Calculations on Ge$_2$Si$_5$C [#82] with r2SCAN yield a C44 of 100.4 GPa, a Poisson's ratio ν$_H$ in the Hill approximation of 0.201, a Vickers hardness H$_V$ from an empirical formula of 12.40 GPa, a longitudinal sound speed in the polycrystalline material of 7.910 km s⁻¹, a shear sound speed (polycrystalline) of 4.837 km s⁻¹ and a Debye temperature Θ$_D$ from the average sound velocity of 611.3 K.

With r2SCAN, we obtain for the Ga$_\text{Co}$ defect in inverse Heusler Fe$_2$CoGe (1/8 substitution) (remark: doubtful: it includes the strain energy of another functional's geometry) an energy of substitution of 1.17 eV.